First-principles data

Q: What does ωB97M-V/C-PCM//B3LYP-D4 give for the aqueous cleavage of the B-N bond of B(OH)2-NHBH2 (a cluster model of boron nitride) by water (3 further explicit waters, in pure water, associative path) (remark: this method missed its lab check; a structure keeps a stray imaginary mode)?
A: The ΔG of the first intermediate (adduct) vs. separated reactants at 25 °C is 49.4 kJ/mol.

Q: What does r²SCAN-D4/SMD//B3LYP-D4 give for the aqueous oxidation of the Si-Sn bond of SiF3-SnH3 (a cluster model of SiGeSn) by H2O2 (3 further explicit waters, etchant at 1 mol/L, multistep oxidation) (remark: this method missed its lab check)?
A: The ΔG of the first intermediate (adduct) vs. separated reactants at 25 °C is 12.2 kJ/mol, the G(TS2) − ΣG(isolated reactants) for the Si–O bond-forming step at 25 °C is 41.2 kJ/mol, the relative Gibbs energy of the adduct INT2 (25 °C, separated reactants as zero) is 35.4 kJ/mol and the third-transition-state Gibbs energy measured from the separated reactants, for formation of the Sn-O bond, breaking of the Si-Sn and O-O bonds and transfer of H, 25 °C is 26.2 kJ/mol.

Q: What does LC-ωPBE-D3(BJ)/SMD//B3LYP-D4 give for the reaction of the HF<sub>2</sub>⁻ anion with Ge(OH)F<sub>2</sub>–OGe(OH)<sub>3</sub> (model compound for GeO<sub>2</sub>) that cleaves the Ge–O linkage in water (1 M etchant, 3 more waters treated explicitly, associative channel) (remark: this method missed its lab check)?
A: The ΔG of the first intermediate (adduct) vs. separated reactants at 25 °C is -10.2 kJ/mol, the free energy of the second transition state (Ge–F bond formation and hydrogen transfer) with respect to the isolated reactants at 25 °C is 7.1 kJ/mol, the relative Gibbs energy of the adduct INT2 (25 °C, separated reactants as zero) is -26.5 kJ/mol, the ΔG(TS3, Ge–O cleavage) vs. separated reactants at 25 °C is -6.6 kJ/mol and the ΔG(INT3, adduct) vs. separated reactants at 25 °C is -31.9 kJ/mol.

Task: estimate the r²SCAN-D4/SMD//B3LYP-D4 result for Si–N bond cleavage by aqueous HF<sub>2</sub>⁻ in the silicon nitride cluster model Si(NHSiH<sub>3</sub>)(OH)<sub>2</sub>-NHSiH<sub>3</sub> (1 M etchant, 3 more waters treated explicitly, associative channel) (remark: this method missed its lab check).
Answer: ΔG of the first intermediate (adduct) vs. separated reactants at 25 °C 18.6 kJ/mol, ΔG‡ of TS2 (2 H transfers) measured from the separated reactants at 25 °C 36.1 kJ/mol, relative Gibbs energy of the adduct INT2 (25 °C, separated reactants as zero) -2.4 kJ/mol and ΔG(INT3, adduct) vs. separated reactants at 25 °C -2.7 kJ/mol

Q: What does DLPNO-CCSD(T)/CBS//B3LYP-D4 plus ωB97M-V/SMD solvation give for aqueous Si-O scission with H<sub>3</sub>PO<sub>4</sub> as the etching species (SiF<sub>3</sub>-OSiH<sub>3</sub> cluster for SiO<sub>2</sub>) (1 M etchant, 3 more waters treated explicitly, associative channel) (remark: this method missed its lab check)?
A: The ΔG of the first intermediate (adduct) vs. separated reactants at 25 °C is 25.6 kJ/mol.

Task: estimate the ωB97M-V/C-PCM//B3LYP-D4 result for the aqueous cleavage of the Si-O bond of Si(OSiH3)F2-OSiH3 (a cluster model of SiO2) by H3PO4 (3 further explicit waters, etchant at 1 mol/L, associative path) (remark: this method missed its lab check).
Answer: ΔG of the first intermediate (adduct) vs. separated reactants at 25 °C 29.6 kJ/mol, relative Gibbs energy of TS2 (hydrogen transfer, 25 °C, separated reactants as zero) 56.7 kJ/mol and ΔG(INT3, adduct) vs. separated reactants at 25 °C 56.9 kJ/mol

Task: estimate the ωB97M-V/SMD//B3LYP-D4 result for H<sub>3</sub>PO<sub>4</sub>-promoted Si–N hydrolysis of the silicon nitride model cluster SiF<sub>3</sub>-NHSiH<sub>3</sub> in water (1 M etchant, 3 more waters treated explicitly, associative channel) (remark: this method missed its lab check).
Answer: ΔG of the first intermediate (adduct) vs. separated reactants at 25 °C -1.4 kJ/mol

Q: What does ωB97M-V/SMD//B3LYP-D4 give for the reaction of the HF<sub>2</sub>⁻ anion with Ga(OH)<sub>2</sub>(H<sub>2</sub>O)–AsH<sub>2</sub> (model compound for GaAs) that cleaves the Ga–As linkage in water (3 additional explicit H₂O, etchant at 1 mol L⁻¹, path starting with binding of the new group at the metal center) (remark: this method missed its lab check; includes the metal's uptake of water; the metal may hold too few waters)?
A: The Gibbs free energy of the first intermediate (bond intact, new non-water ligand on the metal) relative to the separated reactants at 25 °C is -20.1 kJ/mol and the relative free energy of the bond-intact second intermediate bearing a new non-aqua ligand on the metal (25 °C, sum of isolated reactants set to zero) is 12.6 kJ/mol.

Q: What does ωB97M-V/SMD//B3LYP-D4 give for the aqueous cleavage of the Si-N bond of Si(NHSiH3)F2-NHSiH3 (a cluster model of silicon nitride) by H3PO4 (3 further explicit waters, etchant at 1 mol/L, associative path) (remark: this method missed its lab check)?
A: The ΔG of the first intermediate (adduct) vs. separated reactants at 25 °C is 27.8 kJ/mol.